First-principles data

At the DFT (PBEsol) level, molybdenum mononitride (No. 194) (-2.4% biaxial strain in the (10-10) plane) shows a lowest Γ-point phonon frequency excluding acoustic modes (imaginary reported as negative) of 122.1 1/cm.
At the BLYP level, RuB (P-6m2) shows a calculated Eg of 0.0 eV.
According to LAK, Cu₂MoMg (No. 123) (remark: doubtful: it includes the strain energy of another functional's geometry) has a formation enthalpy of 0.2 eV/atom.
In experiments on unstrained CaO (NaCl type, Fm-3m), the smallest direct gap is 6.88 eV (single crystal, 2 K, direct gap at X point). At the DD-RSH-CAM level, rock-salt CaO (Fm-3m) (+1.5% uniaxial strain along [110]) shows a calculated smallest valence-to-conduction band gap at the same k-point of 7.353 eV.